{"formula": "α-cristobalite SiO2(101) slab bearing 4.9 single silanols (≡Si-OH) per square nanometer of surface", "case": "band of the O-H stretch of weakly hydrogen-bonded OH bonded to Si (the highest in wavenumber of 3 such; 2 modes per cell) at the reacting site after the step Zr-O-H* + HfCl4 → Zr-O-HfCl3* + HCl (earlier: ZrCl4 binds at O-H and loses Cl as HCl, then H2O replaces the grafted group's Cl with OH, releasing HCl (three times)), simulation cell of 1.6 nm²", "xc": "DFT (PBEsol)", "remark": "not checked against measurements; the product may have lower forms; rough, from few k-points", "infrared intensity (per cell, summed over both in-plane directions) [km/mol]": 540}
{"formula": "ferroelectric LN", "case": "K replacing Nb", "xc": "r2SCAN with HSE06 band edges", "remark": "the host's gap is unsure; the carriers probably lie mostly on the host's atoms", "transition level above valence band (+4/+2) [eV]": 1.42, "transition level below conduction band (+4/+2) [eV]": 3.61, "transition level above valence band (+2/0) [eV]": 1.70, "transition level below conduction band (+2/0) [eV]": 3.33, "transition level above valence band (0/-2) [eV]": 1.93, "transition level below conduction band (0/-2) [eV]": 3.10}